DFT results

With DFT-HSE06, we obtain for the Al_Hf–Cu_i complex in monoclinic HfO2 [P21/c, monoclinic] (charge +1, spin 1/2, about C1 symmetry, nucleus: O with 1 Al at 1.92 Å, 1 Cu at 1.95 Å and 2 Hf at 2.17 to 2.22 Å, 1.95 Å from the atom with the most spin) a principal ¹⁷O hyperfine value (smallest in size) of -25.6 MHz, a principal ¹⁷O hyperfine value (middle in size) of -26.0 MHz, a principal ¹⁷O hyperfine value (largest in size) of -71.1 MHz and a core-polarization part of the isotropic ¹⁷O hyperfine coupling of 11.7 MHz.
Calculations on the F_O–Zr_Al complex in α-Al2O3 (charge +1, spin 1/2, about C1 symmetry, nucleus: O with 4 Al at 1.89 to 2.02 Å, 3.04 Å from the atom with the most spin) with DFT-HSE06 yield a principal ¹⁷O hyperfine value (smallest in size) of -10.6 MHz, a principal ¹⁷O hyperfine value (middle in size) of -10.7 MHz, a principal ¹⁷O hyperfine value (largest in size) of -14.6 MHz and a core-polarization part of the isotropic ¹⁷O hyperfine coupling of 0.58 MHz.
With DFT-HSE06, we obtain for the Nb_Zr–Sc_Zr complex in m-ZrO2 (charge +1, spin 1/2, about C1 symmetry, nucleus: O with 2 Zr at 2.18 to 2.26 Å and 1 Sc at 2.20 Å, with the most spin) (remark: a lower, rearranged state exists) a principal ¹⁷O hyperfine value (smallest in size) of 78.2 MHz, a principal ¹⁷O hyperfine value (middle in size) of 78.9 MHz, a principal ¹⁷O hyperfine value (largest in size) of -290 MHz and a core-polarization part of the isotropic ¹⁷O hyperfine coupling of 105 MHz.